| Compound | Symmetry | Theory | Harmonic mean of the directional hole effective masses [m_0] |
|---|---|---|---|
| SSb2Te2 | R3m, No. 160 | DFT (PBE) | 0.188 |